First-principles data

compound	case	method	remark	energy change on moving the solute from a substitutional site in bulk IrAl to the segregation site [eV]
S_Al at the Σ3 (112)[1-10] STGB in CsCl-type IrAl	solute on the Al site 1.1 Å away from the interface plane, boundary area of 0.88 nm² per solute atom	r2SCAN meta-GGA	not checked against measurements	-1.53